DFT results

[LAK on r²SCAN geometries] heavily doped SiGe (F-43m) with 0.926% substitution of Ge by P ([P] = 2.2×10²⁰ cm⁻³), ordered alloy supercell, periodic charge-neutral doping, pristine r2SCAN lattice constants, SOC not included (remark: not checked against measurements): ratio of doped to pristine band group velocity at the Fermi level, with supercell folding corrected for = 0.96, spectral weight of the band crossing E_F after unfolding = 92 %, P character of the band at the Fermi surface = 2.8 %, band weight on replaced host atom (undoped, at FS) = 0.5 %
[TASK on r²SCAN geometries] antimony-doped β-Ga2O3 (C2/m) at a doping level of 6.3×10²⁰ cm⁻³ (1.67% of the gallium sites), neutral dopants periodically arranged on C_s sites with 6-fold oxygen coordination, undoped lattice constants from r2SCAN, SOC omitted (remark: not checked against measurements; another form is close in energy, and other methods may prefer it): zone-folding-corrected conduction-band group velocity relative to the undoped band's, at the Fermi level that one electron per dopant would give = 0.96, Bloch character of the unfolded conduction band at the filling level for one electron per dopant atom = 90 %, site-projected CB weight on Sb (at the filling level for 1 electron/dopant) = 1.4 %, replaced-atom character of the undoped conduction band at the energy corresponding to a filling of one electron per dopant = 0.9 %
[LAK on r²SCAN geometries] B-substituted SiGe (F-43m, Si-site dopant fraction 6.25%, dopant concentration 1.5×10²¹ cm⁻³), ordered alloy supercell, periodic charge-neutral doping, pristine r2SCAN lattice constants, SOC not included (remark: not checked against measurements): ratio of doped to pristine band group velocity at the Fermi level, with supercell folding corrected for = 1, spectral weight of the band crossing E_F after unfolding = 99 %, B character of the band at the Fermi surface = 3.6 %, band weight on replaced host atom (undoped, at FS) = 2.6 %
[LAK on r²SCAN geometries] InGaZnO4 (R3m) with [Be_Zn] = 7.7×10²⁰ cm⁻³ (6.25% of all Zn sites), crystal with separate Ga and Zn layers, neutral dopants in a periodic supercell, undoped r2SCAN lattice parameters, without SOC (remark: not checked against measurements): zone-folding-corrected conduction-band group velocity relative to the undoped band's, at the Fermi level that one electron per dopant would give = 0.99, Bloch character of the unfolded conduction band at the filling level for one electron per dopant atom = 99 %, site-projected CB weight on Be (at the filling level for 1 electron/dopant) = 0.2 %, replaced-atom character of the undoped conduction band at the energy corresponding to a filling of one electron per dopant = 0.5 %